Q: What does HSE06 give for orthorhombic ordered HgS$_{0.25}$Te$_{0.75}$ in No. 25?
A: The calculated band gap is 0.00 eV.

Q: What does r2SCAN give for tetragonal CuNiSb in No. 129 (in the RhNiSb lattice)?
A: The calculated band gap is 0.00 eV.